DFT results

At the r2SCAN meta-GGA level, an O atom (bonded to 3 Ga; 3.32 Å from the defect) at an O vacancy (charge 0; the missing O was bonded to 3 Ga; nearest metals Ga at 1.5 Å, Ga at 1.5 Å, Ga at 2.0 Å, Ga at 3.2 Å and Zn at 3.3 Å) in amorphous Ga-Zn-O with Ga:Zn = 5:1 (remark: not checked against measurements; a learned potential made the glass; with the core hole its sign may differ) shows an initial-state O 1s core-level binding energy shift relative to the O average in the defect-free film of 0.53 eV and an initial-state chemical shift of the O 1s XPS binding energy from the same atom's defect-free value of 0.26 eV.

According to optB88-vdW//rev-vdW-DF2, the reaction 2 Ni(iPr-amd)2(g) + 7 Al(CH3)3(g) → Ni2Al3(s) + 4 Al(iPr-amd)(CH3)2(g) + 13/3 CH3CCH(g) + 65/6 H2(g) (iPr-amd: N,N'-diisopropylacetamidinate) (remark: this method missed its lab check, putting depositions too far uphill) has an electronic energy change of the reaction, ΔE of 0.75 eV, a reaction Gibbs energy at 200 °C with all gaseous species at partial pressures of 1 bar of -5.79 eV, a reaction Gibbs energy at 300 °C with all gaseous species at partial pressures of 1 bar of -6.80 eV and a reaction Gibbs energy at 400 °C with all gaseous species at partial pressures of 1 bar of -7.81 eV.